Relaxed structures from a DFT study of S on Ge's site at the 90° Shockley partial in Ge (Fd-3m)

They can include metastable forms and reference structures, such as a clean host or a free molecule. Learned potentials proposed many of the starting structures, and made any amorphous part.

The defect in the dipole's cell (Ge575S, charge +2), relaxed in r2SCAN:
576
Lattice="19.6782 -19.7375 0.0104 21.9969 19.7375 -0.0297 0 0 16.0607" pbc="T T T"
Ge 20.499 -16.857 0.009
Ge 22.784 -16.02 0.011
Ge 22.689 -13.557 0.008
Ge 18.035 -12.751 0.006
Ge 24.97 -12.692 0.007
Ge 11.002 -10.319 0.009
Ge 18.012 -10.281 0.007
Ge 24.946 -10.246 0.006
Ge 20.335 -9.458 0.006
Ge 20.372 -6.992 0.011
Ge 27.272 -6.988 0.003
Ge 15.729 -6.171 0.003
Ge 22.696 -6.164 0.009
Ge 29.579 -6.199 0.023
Ge 8.621 -6.149 0.006
Ge 29.634 -3.758 0.049
Ge 15.836 -3.698 0.007
Ge 22.806 -3.701 0.016
Ge 3.844 -2.878 0.016
Ge 18.207 -2.886 0.009
Ge 25.133 -2.87 0.016
Ge 18.523 -0.43 0.018
Ge 25.404 -0.415 0.006
Ge 1.138 0.411 0.021
Ge 20.855 0.414 0.003
Ge 28.131 2.849 0.013
Ge 35.493 2.765 -0.017
Ge 7.673 2.92 -0.004
Ge 21.147 2.87 0.011
Ge 14.358 3.018 0.02
Ge 30.552 3.579 0.041
Ge 23.488 3.705 0.013
Ge 16.66 3.761 0.008
Ge 30.627 6.083 0.012
Ge 16.724 6.199 0.008
Ge 23.609 6.169 0.006
Ge 32.98 6.906 -0.018
Ge 19.03 7.001 0.001
Ge 25.948 6.982 0.009
Ge 12.16 9.468 -0.016
Ge 19.056 9.452 -0.001
Ge 25.986 9.451 -0.001
Ge 14.461 10.263 0.01
Ge 21.36 10.279 -0.007
Ge 28.32 10.259 0.006
Ge 14.441 12.7 0.031
Ge 21.327 12.739 -0.015
Ge 28.299 12.738 -0.009
Ge 16.739 13.493 -0.019
Ge 23.633 13.564 -0.015
Ge 23.536 16.027 -0.021
Ge 18.913 16.828 -0.026
Ge 31.942 -3.022 0.106
Ge 3.502 -0.412 0.077
Ge 7.956 0.45 0.071
Ge 13.928 0.64 0.281
Ge 32.44 -0.661 0.482
Ge 11.607 0.648 1.31
Ge 34.806 -0.598 1.633
Ge 11.042 3.001 1.845
Ge 12.203 -6.093 1.942
Ge 12.24 -3.586 1.877
Ge 8.717 7.072 1.941
Ge 17.025 -16.861 2.003
Ge 19.326 -16.024 2.013
Ge 19.221 -13.562 2.011
Ge 26.122 -13.522 2
Ge 14.493 -12.811 2.009
Ge 21.527 -12.737 2.012
Ge 14.496 -10.313 2.006
Ge 21.496 -10.275 2.012
Ge 28.378 -10.242 1.986
Ge 16.834 -9.474 2.017
Ge 30.695 -9.489 2.004
Ge 9.841 -9.449 2.02
Ge 23.801 -9.44 2.014
Ge 30.693 -7.07 2.013
Ge 16.873 -6.992 2.023
Ge 23.833 -6.985 2.017
Ge 9.85 -6.937 2.009
Ge 19.217 -6.177 2.02
Ge 26.143 -6.166 2.01
Ge 5.047 -3.689 2.03
Ge 19.328 -3.706 2.03
Ge 26.241 -3.711 2.019
Ge 35.229 -2.992 1.969
Ge 21.674 -2.877 2.023
Ge 28.55 -2.901 2.049
Ge 7.369 -2.829 2.041
Ge 14.682 -2.822 1.992
Ge 21.93 -0.416 2.029
Ge 28.772 -0.435 2.012
Ge 17.493 0.417 2.05
Ge 24.275 0.424 2.009
Ge 39.378 0.415 1.964
Ge 4.264 2.889 2.012
Ge 17.717 2.876 2.022
Ge 24.628 2.875 2.024
Ge 34.156 3.507 1.98
Ge 20.036 3.7 2.02
Ge 27.008 3.681 2.036
Ge 6.511 3.77 1.98
Ge 13.271 3.898 2
Ge 34.149 6.03 1.983
Ge 20.148 6.161 2.012
Ge 27.112 6.152 2.019
Ge 13.298 6.305 2.012
Ge 29.48 6.921 2.039
Ge 15.609 7.034 2.011
Ge 22.466 6.993 2.012
Ge 29.508 9.425 2.012
Ge 15.616 9.465 2.015
Ge 22.507 9.458 2.005
Ge 17.914 10.27 2.007
Ge 24.827 10.282 2.004
Ge 17.879 12.714 2
Ge 24.806 12.75 1.997
Ge 20.167 13.552 1.992
Ge 27.128 13.578 2
Ge 20.068 16.007 1.979
Ge 22.349 16.846 1.984
Ge 22.026 19.31 1.991
Ge 32.983 -6.275 2.081
Ge 32.973 -3.851 2.13
Ge 15.179 -0.389 2.092
Ge 4.678 0.435 2.083
Ge 31.692 2.732 2.086
Ge 7.091 -0.356 2.196
Ge 31.102 0.31 2.328
Ge 11.745 -0.36 3.612
Ge 35.772 0.349 3.771
Ge 11.139 -2.771 3.912
Ge 38.188 -0.438 3.91
Ge 9.889 3.856 3.866
Ge 9.871 6.281 3.926
Ge 20.503 -16.851 4.022
Ge 22.787 -16.014 4.027
Ge 15.718 -13.59 4.013
Ge 22.683 -13.559 4.021
Ge 18.039 -12.757 4.018
Ge 24.973 -12.729 4.017
Ge 11.006 -10.315 4.023
Ge 18.016 -10.287 4.02
Ge 24.935 -10.281 4.018
Ge 20.337 -9.465 4.02
Ge 27.23 -9.465 4.001
Ge 13.334 -9.44 4.005
Ge 20.376 -6.999 4.023
Ge 27.235 -7.035 4.015
Ge 13.353 -6.934 3.985
Ge 29.545 -6.302 4.013
Ge 22.695 -6.168 4.022
Ge 8.693 -6.063 4.028
Ge 15.714 -6.139 4.029
Ge 29.573 -3.896 4.029
Ge 36.338 -3.76 4.008
Ge 15.791 -3.656 4.041
Ge 22.805 -3.707 4.026
Ge 8.681 -3.539 4.022
Ge 3.817 -2.885 4.026
Ge 18.183 -2.87 4.039
Ge 25.126 -2.881 4.022
Ge 3.483 -0.42 4.032
Ge 25.348 -0.421 4.021
Ge 1.157 0.423 4.003
Ge 27.663 0.385 4.001
Ge 35.478 2.814 3.964
Ge 14.291 2.909 3.987
Ge 21.153 2.872 4.031
Ge 7.621 3.019 4.015
Ge 16.603 3.707 4.022
Ge 23.495 3.706 4.029
Ge 37.8 3.678 3.976
Ge 16.699 6.163 4.019
Ge 23.618 6.175 4.02
Ge 32.995 6.912 4.002
Ge 19.01 6.976 4.017
Ge 25.958 6.996 4.02
Ge 12.161 7.072 4.018
Ge 19.045 9.43 4.01
Ge 12.156 9.492 4.022
Ge 26.004 9.472 4.011
Ge 14.473 10.241 4.031
Ge 21.347 10.268 4.01
Ge 28.346 10.291 4.013
Ge 21.319 12.73 4.001
Ge 28.348 12.789 4.003
Ge 16.729 13.529 4.005
Ge 23.622 13.555 4.001
Ge 23.518 16.015 3.991
Ge 18.913 16.846 3.978
Ge 31.809 -3.011 4.148
Ge 18.489 -0.413 4.108
Ge 14.038 0.444 4.072
Ge 20.851 0.415 4.069
Ge 28.153 2.818 4.052
Ge 30.601 3.56 4.126
Ge 30.642 6.068 4.07
Ge 14.46 12.663 4.052
Ge 8.053 0.631 4.299
Ge 31.25 -0.655 4.658
Ge 10.363 0.639 5.343
Ge 28.949 -0.635 5.788
Ge 34.933 -0.449 5.903
Ge 39.356 0.407 5.925
Ge 10.921 2.983 5.874
Ge 17.008 -16.867 6.021
Ge 19.314 -16.034 6.03
Ge 19.215 -13.57 6.031
Ge 26.118 -13.507 6.041
Ge 14.549 -12.75 6.022
Ge 21.521 -12.746 6.031
Ge 14.525 -10.271 6.012
Ge 21.488 -10.284 6.032
Ge 28.384 -10.254 6.005
Ge 9.842 -9.454 6.034
Ge 16.857 -9.454 6.026
Ge 23.792 -9.458 6.025
Ge 30.686 -9.459 6.037
Ge 16.891 -6.983 6.026
Ge 23.818 -7.006 6.031
Ge 30.686 -7.037 6.042
Ge 9.851 -6.947 6.032
Ge 19.232 -6.172 6.03
Ge 26.124 -6.2 6.023
Ge 12.198 -6.1 6.01
Ge 26.191 -3.761 6.032
Ge 5.029 -3.706 6.023
Ge 19.347 -3.707 6.035
Ge 12.228 -3.595 5.987
Ge 28.495 -3.013 6.014
Ge 21.692 -2.875 6.036
Ge 35.186 -2.922 6
Ge 7.333 -2.823 6.018
Ge 4.265 2.901 6.026
Ge 17.698 2.871 6.037
Ge 24.633 2.879 6.038
Ge 13.231 3.745 6.004
Ge 20.027 3.693 6.032
Ge 27.003 3.689 6.035
Ge 34.313 3.659 6.012
Ge 6.519 3.792 6.044
Ge 34.226 6.134 6.006
Ge 13.265 6.193 6.013
Ge 20.143 6.156 6.026
Ge 27.11 6.159 6.03
Ge 29.469 6.949 6.048
Ge 8.73 7.049 5.961
Ge 15.576 6.984 6.027
Ge 22.463 6.987 6.024
Ge 15.601 9.424 6.034
Ge 29.504 9.442 6.027
Ge 22.505 9.452 6.017
Ge 17.902 10.246 6.012
Ge 24.825 10.274 6.016
Ge 17.88 12.693 5.998
Ge 24.8 12.741 6.007
Ge 20.162 13.555 6.003
Ge 27.119 13.565 6.005
Ge 20.071 16.017 5.99
Ge 22.355 16.852 5.996
Ge 22.044 19.321 5.973
Ge 32.991 -6.276 6.063
Ge 32.972 -3.858 6.094
Ge 14.638 -2.821 6.074
Ge 6.81 -0.384 6.128
Ge 21.991 -0.42 6.059
Ge 4.507 0.432 6.066
Ge 17.317 0.424 6.116
Ge 24.325 0.424 6.051
Ge 31.989 2.795 6.113
Ge 14.893 -0.351 6.215
Ge 32.653 0.387 6.336
Ge 10.233 -0.392 7.622
Ge 10.862 -2.806 7.918
Ge 27.973 0.353 7.902
Ge 36.05 0.372 7.905
Ge 9.89 3.845 7.916
Ge 20.495 -16.855 8.042
Ge 22.782 -16.02 8.043
Ge 15.727 -13.572 8.037
Ge 22.687 -13.557 8.04
Ge 18.046 -12.744 8.041
Ge 24.97 -12.692 8.039
Ge 11.01 -10.307 8.044
Ge 18.018 -10.274 8.04
Ge 24.946 -10.246 8.037
Ge 13.346 -9.464 8.023
Ge 20.34 -9.454 8.04
Ge 27.249 -9.428 8.013
Ge 13.381 -6.974 8.002
Ge 20.377 -6.987 8.044
Ge 27.273 -6.986 8.03
Ge 15.735 -6.166 8.036
Ge 22.702 -6.163 8.041
Ge 29.583 -6.19 8.047
Ge 8.622 -6.148 8.037
Ge 36.347 -3.799 7.978
Ge 8.539 -3.671 8.028
Ge 15.841 -3.694 8.041
Ge 22.813 -3.697 8.048
Ge 3.844 -2.876 8.045
Ge 18.214 -2.883 8.044
Ge 25.145 -2.872 8.039
Ge 25.541 -0.427 7.994
Ge 38.354 -0.436 7.972
Ge 28.208 2.821 8.003
Ge 35.52 2.807 8.019
Ge 7.672 2.921 8.027
Ge 21.15 2.869 8.042
Ge 23.492 3.702 8.04
Ge 37.822 3.697 8.018
Ge 16.657 3.762 8.04
Ge 30.654 6.076 8.042
Ge 16.722 6.199 8.038
Ge 23.609 6.167 8.035
Ge 9.863 6.269 7.971
Ge 33.001 6.924 8.016
Ge 12.162 7.047 8.016
Ge 19.027 7.002 8.03
Ge 25.947 6.981 8.033
Ge 12.158 9.472 8.023
Ge 19.055 9.452 8.024
Ge 25.986 9.451 8.027
Ge 14.468 10.244 8.042
Ge 21.357 10.282 8.022
Ge 28.318 10.266 8.029
Ge 21.327 12.743 8.013
Ge 28.298 12.743 8.018
Ge 16.739 13.502 7.998
Ge 23.632 13.567 8.014
Ge 23.535 16.03 8.008
Ge 18.918 16.833 7.995
Ge 29.629 -3.746 8.051
Ge 31.945 -3.003 8.129
Ge 3.498 -0.411 8.109
Ge 18.534 -0.428 8.058
Ge 1.132 0.413 8.055
Ge 20.874 0.412 8.05
Ge 7.955 0.45 8.102
Ge 14.355 3.018 8.052
Ge 30.627 3.563 8.061
Ge 14.453 12.674 8.056
Ge 13.924 0.64 8.313
Ge 32.556 -0.665 8.577
Ge 11.604 0.648 9.341
Ge 34.823 -0.629 9.755
Ge 12.24 -3.585 9.908
Ge 11.04 3.001 9.876
Ge 19.222 -13.563 10.048
Ge 26.123 -13.518 10.032
Ge 14.5 -12.809 10.047
Ge 21.528 -12.736 10.046
Ge 14.499 -10.31 10.04
Ge 21.499 -10.273 10.046
Ge 28.378 -10.235 10.02
Ge 30.689 -9.472 10.043
Ge 23.804 -9.437 10.047
Ge 23.84 -6.981 10.05
Ge 9.851 -6.934 10.041
Ge 26.151 -6.162 10.041
Ge 12.203 -6.091 9.974
Ge 35.271 -3.019 10.009
Ge 14.682 -2.822 10.024
Ge 24.391 0.408 10.02
Ge 39.362 0.407 10.018
Ge 4.264 2.89 10.043
Ge 24.652 2.868 10.035
Ge 34.192 3.51 10.034
Ge 20.036 3.703 10.048
Ge 27.032 3.66 10.021
Ge 6.511 3.773 10.012
Ge 13.269 3.897 10.032
Ge 34.157 6.036 10.02
Ge 27.121 6.141 10.029
Ge 20.147 6.163 10.04
Ge 13.298 6.304 10.044
Ge 29.478 6.941 10.044
Ge 15.61 7.03 10.045
Ge 22.465 6.994 10.038
Ge 8.716 7.077 9.974
Ge 29.506 9.439 10.031
Ge 15.619 9.457 10.048
Ge 22.506 9.459 10.033
Ge 17.915 10.269 10.03
Ge 24.826 10.282 10.031
Ge 17.882 12.712 10.018
Ge 24.805 12.751 10.026
Ge 20.167 13.554 10.021
Ge 27.126 13.579 10.028
Ge 20.067 16.008 10.008
Ge 22.347 16.847 10.013
Ge 22.016 19.311 10.025
Ge 17.029 -16.867 10.05
Ge 19.327 -16.025 10.052
Ge 16.837 -9.472 10.05
Ge 9.842 -9.445 10.052
Ge 16.878 -6.989 10.056
Ge 30.688 -7.045 10.051
Ge 32.995 -6.309 10.102
Ge 19.223 -6.173 10.053
Ge 33.023 -3.891 10.105
Ge 5.044 -3.688 10.06
Ge 19.339 -3.702 10.064
Ge 26.242 -3.708 10.051
Ge 21.692 -2.874 10.057
Ge 28.556 -2.91 10.062
Ge 7.367 -2.828 10.071
Ge 28.816 -0.464 10.062
Ge 15.177 -0.388 10.122
Ge 22.002 -0.418 10.053
Ge 4.677 0.436 10.114
Ge 17.49 0.419 10.079
Ge 31.732 2.753 10.145
Ge 17.716 2.878 10.052
Ge 7.09 -0.356 10.226
Ge 31.138 0.31 10.259
Ge 11.743 -0.36 11.642
Ge 11.137 -2.77 11.942
Ge 35.715 0.265 11.947
Ge 9.888 3.856 11.896
Ge 24.982 -12.713 12.05
Ge 13.331 -9.443 12.038
Ge 27.249 -9.429 12.035
Ge 13.353 -6.936 12.017
Ge 36.362 -3.8 12.047
Ge 38.152 -0.448 11.965
Ge 1.156 0.422 12.034
Ge 35.468 2.743 12.017
Ge 14.291 2.907 12.016
Ge 7.621 3.019 12.046
Ge 23.506 3.702 12.042
Ge 37.781 3.653 12.021
Ge 23.62 6.171 12.042
Ge 9.871 6.281 11.956
Ge 32.99 6.908 12.035
Ge 19.011 6.979 12.046
Ge 25.962 6.987 12.035
Ge 12.16 7.074 12.048
Ge 19.045 9.434 12.038
Ge 26.005 9.466 12.034
Ge 21.348 10.268 12.04
Ge 28.344 10.295 12.038
Ge 21.318 12.729 12.031
Ge 28.346 12.791 12.031
Ge 16.741 13.503 12.033
Ge 23.621 13.554 12.03
Ge 23.514 16.014 12.022
Ge 18.921 16.843 12.013
Ge 20.509 -16.85 12.057
Ge 22.792 -16.008 12.06
Ge 15.707 -13.612 12.05
Ge 22.691 -13.55 12.054
Ge 18.029 -12.766 12.054
Ge 11.006 -10.317 12.056
Ge 18.013 -10.294 12.053
Ge 24.952 -10.259 12.05
Ge 20.337 -9.465 12.052
Ge 20.381 -6.997 12.056
Ge 27.268 -6.986 12.052
Ge 22.704 -6.161 12.056
Ge 29.581 -6.211 12.06
Ge 8.69 -6.061 12.059
Ge 15.713 -6.141 12.06
Ge 29.601 -3.767 12.082
Ge 15.792 -3.657 12.071
Ge 22.824 -3.699 12.062
Ge 8.679 -3.538 12.052
Ge 31.911 -3.041 12.13
Ge 3.814 -2.887 12.057
Ge 18.185 -2.87 12.067
Ge 25.153 -2.865 12.063
Ge 3.482 -0.421 12.062
Ge 18.5 -0.413 12.126
Ge 25.441 -0.412 12.074
Ge 14.035 0.443 12.101
Ge 20.869 0.413 12.075
Ge 27.796 0.408 12.093
Ge 21.161 2.872 12.052
Ge 28.142 2.857 12.069
Ge 30.545 3.632 12.115
Ge 16.603 3.708 12.053
Ge 30.627 6.117 12.075
Ge 16.7 6.163 12.053
Ge 12.156 9.494 12.052
Ge 14.474 10.236 12.063
Ge 14.467 12.656 12.085
S 32.113 -0.669 12.22
Ge 8.054 0.631 12.329
Ge 10.363 0.639 13.374
Ge 10.922 2.982 13.904
Ge 14.5 -10.311 14.041
Ge 28.387 -10.248 14.034
Ge 12.195 -6.1 14.04
Ge 12.226 -3.596 14.016
Ge 35.278 -2.899 14.038
Ge 7.331 -2.823 14.048
Ge 34.635 -0.515 14.032
Ge 39.356 0.391 13.959
Ge 34.208 3.516 14.04
Ge 13.232 3.743 14.033
Ge 34.163 6.035 14.038
Ge 13.267 6.19 14.04
Ge 8.732 7.053 13.99
Ge 22.506 9.449 14.046
Ge 17.905 10.242 14.047
Ge 24.827 10.268 14.044
Ge 17.882 12.686 14.037
Ge 24.8 12.737 14.036
Ge 20.163 13.551 14.037
Ge 27.119 13.561 14.037
Ge 20.069 16.011 14.027
Ge 22.353 16.849 14.031
Ge 22.044 19.318 14.004
Ge 17.009 -16.881 14.054
Ge 19.313 -16.036 14.061
Ge 19.216 -13.571 14.061
Ge 26.121 -13.504 14.07
Ge 14.5 -12.807 14.053
Ge 21.524 -12.74 14.061
Ge 21.497 -10.275 14.062
Ge 9.838 -9.454 14.063
Ge 16.837 -9.478 14.055
Ge 23.804 -9.439 14.056
Ge 30.688 -9.449 14.063
Ge 16.881 -6.999 14.055
Ge 23.841 -6.98 14.064
Ge 30.688 -7.024 14.075
Ge 9.848 -6.947 14.062
Ge 32.987 -6.255 14.08
Ge 19.224 -6.181 14.059
Ge 26.153 -6.153 14.061
Ge 33.052 -3.825 14.144
Ge 5.027 -3.709 14.054
Ge 19.342 -3.714 14.062
Ge 26.249 -3.698 14.076
Ge 21.689 -2.878 14.064
Ge 28.569 -2.894 14.101
Ge 14.636 -2.821 14.102
Ge 28.942 -0.458 14.098
Ge 21.982 -0.421 14.072
Ge 4.508 0.431 14.094
Ge 17.319 0.424 14.135
Ge 24.311 0.428 14.062
Ge 31.776 2.756 14.09
Ge 4.269 2.902 14.057
Ge 17.703 2.87 14.064
Ge 24.621 2.883 14.064
Ge 20.033 3.693 14.056
Ge 26.985 3.701 14.068
Ge 6.522 3.795 14.074
Ge 20.146 6.158 14.054
Ge 27.101 6.168 14.057
Ge 15.576 6.986 14.06
Ge 22.468 6.984 14.05
Ge 29.457 6.962 14.074
Ge 15.601 9.428 14.071
Ge 29.497 9.449 14.055
Ge 6.811 -0.384 14.158
Ge 14.894 -0.352 14.239
Ge 31.378 0.29 14.393
Ge 10.234 -0.392 15.652
Ge 36.037 0.348 15.84
Ge 10.861 -2.806 15.947
Ge 9.891 3.844 15.944
Ge 27.248 -9.43 16.042
Ge 13.377 -6.981 16.029
Ge 36.346 -3.818 16.029
Ge 38.341 -0.443 16.002
Ge 27.752 0.405 16.045
Ge 37.794 3.683 16.034
Ge 9.864 6.268 15.999
Ge 12.164 7.044 16.04
Ge 15.715 -13.587 16.063
Ge 13.337 -9.474 16.05
Ge 8.539 -3.671 16.057
